- In2SiS3 (P-1), electrons in the conduction band: r²SCAN+SOC (remark: The undoped crystal's own electrons and holes change the coefficient by 10 μV/K or more up to 10¹⁸ per cm³ at 900 K, and the second set's often at heavier doping and lower temperature too. Those values hang on the gap, and on giving electrons and holes the same relaxation time. r2SCAN usually makes a gap too narrow. HSE06 gives these bands a gap of 1.02 eV) Seebeck coefficient S at T = 600 K and doping concentration 1e+18 cm⁻³ -595 μV/K, Seebeck coefficient S at T = 600 K and doping concentration 1e+19 cm⁻³ -399 μV/K, Seebeck coefficient S at T = 600 K and doping concentration 1e+20 cm⁻³ -208 μV/K, Seebeck coefficient S at T = 600 K and doping concentration 1e+21 cm⁻³ -70 μV/K
- Sc3Si5 (Fdd2): r²SCAN plasma energy ħω_p 3.2 eV, root-mean-square Fermi velocity 0.45 ×10⁶ m/s, density of states at the Fermi level for both spins 0.34 per eV per atom, electron–phonon mass-enhancement parameter λ 0.36, λtr 0.36, energy below which phonons contribute 50% of the transport coupling constant λtr 25 meV